Simulation summary

the cubic cobalt (001) surface (Fm-3m, No. 225) (film 8.7 angstroms in thickness) was studied in vdW-DF-cx, where its magnetic moment equals 1.7 Bohr magnetons per atom.
monoclinic Ti3Te4 (C2/m, No. 12) was studied in PBE, where its shortest interatomic distance equals 2.718 angstrom.
scheelite hafnium germanate was studied in PBE, where its computed minimum direct energy gap equals 4.420 eV.
the rock-salt yttrium monoselenide (001) surface (Fm-3m, No. 225) (film 14.2 angstroms in thickness) was studied in PET-OMAD-S (machine-learned potential), where its γ_surf equals 0.5 J m⁻².
Mg6SeS5 (P31m) was studied in PBEsol, where its longitudinal wave speed cL in a polycrystal equals 5.862 km/s, its transverse elastic wave velocity in the polycrystal equals 2.731 km/s and its θD from the mean sound velocity equals 321.6 K.
Within PBEsol, cubic ordered GaSb0.75P0.25 (P-43m, No. 215) is found to have a cell volume per atom of 26 A^3/atom.
Within LDA, a neutral Se vacancy (next to 1 Ga and 2 In) in a sheet of InGaSe2 (48-atom cell) (remark: doubtful) is found to have an ionisation energy of 5.5 eV.
The (110) surface of γ-TiAl (P4/mmm) (14.0 Å film) was studied in PBE, where its mean nearest-neighbor separation equals 2.802 angstrom, its separation of the film's two opposite outermost atomic planes equals 11.93 angstrom and its shortest interatomic distance equals 2.785 angstrom.
the orthorhombic ordered Hf0.5Zr0.5O2 (010) surface (Pmmn, No. 59) (film 5.4 angstroms in thickness) was studied in CHGNet 0.3.0+D3(BJ) (machine-learned potential), where its γ_surf equals 1.7 J m⁻².
the rutile titanium dioxide (100) surface (P4_2/mnm, No. 136) (film 9.2 angstroms in thickness) was studied in PBEsol, where its mean nearest-neighbor separation equals 1.850 angstrom, its separation of the film's two opposite outermost atomic planes equals 8.814 angstrom and its shortest interatomic distance equals 1.830 angstrom.
Within PBE+D3(BJ), the trigonal ordered Ga0.5Al0.5N (11-20) surface (P3m1, No. 156) (film 6.3 angstroms in thickness) is found to have an EA of 3.6 eV.
the rhombohedral zinc silicon nitride (11-20) surface (R3m, No. 160) (film 6.2 angstroms in thickness) was studied in PBE, where its EA equals 4.2 eV.
Within LDA, a (110) thin film of disilicon dinitride oxide (roughly 14 angstroms thick) is found to have a cell length a of 4.845 angstrom, a b lattice parameter of 5.224 angstrom, a mean nearest-neighbor separation of 1.652 angstrom and a separation of the outermost nuclei along the surface normal of 12.46 angstrom.
The (11-20) surface of MgBi (P-6m2) (3.6 Å film) was studied in LDA, where its work function equals 3.8 eV.
Within PBEsol, the (010) surface of AlB3N2P2 (Cm) (4.6 Å film) is found to have an EA of 5.0 eV.
cubic ordered Al0.75Ga0.25P (P-43m, No. 215) was studied in PBEsol, where its longitudinal wave speed cL in a polycrystal equals 7.319 km/s, its transverse elastic wave velocity in the polycrystal equals 4.120 km/s and its θD from the mean sound velocity equals 499.5 K.
Within r2SCAN, P_Se in hexagonal WNbSe2Te2 (P-6m2, No. 187) (1 out of 8) (remark: doubtful) is found to have a DOS within ~0.4 eV of EF of 0.555 states/eV per atom.
hcp Ag (P63/mmc) (under -0.75% of biaxial strain in the (0001) plane) was studied in PBE+D3(BJ), where its DOS within ~0.4 eV of EF equals 0.280 states/eV per atom.
Within MACE-MPA-0 (machine-learned potential), a freestanding sheet of ordered ZrTe1.5Se0.5 is found to have a formation energy from the elements of -1.0 eV atom⁻¹.
the tetragonal GaInTe5 (100) surface (I-4, No. 82) (film 15.9 angstroms in thickness) was studied in HSE06@PBE, where its computed Eg equals 1.5 eV.
Within PBEsol, the rhombohedral lithium bismuthate (11-20) surface (R-3c, No. 167) (film 5.4 angstroms in thickness) is found to have a computed minimum direct energy gap of 0.552 eV. In the lab, bulk LiBiO3 (Pccn) shows an optical gap of 1.63 eV (diffuse reflectance).
A freestanding sheet of monoclinic ordered GeS0.5Se0.5 (P2_1/m, No. 11) (N = 2 layers) was studied in r2SCAN, where its EA equals 3.4 eV.
cubic Cd4S3O (P-43m, No. 215) was studied in SevenNet-l3i5 (machine-learned potential), where its bulk modulus B equals 60 GPa.
the gold (111) surface (film 11.8 angstroms in thickness) was studied in PBE, where its work function equals 5.2 eV. Measurements on it find a work function of 5.26 eV (fcc, single crystal, (111) face).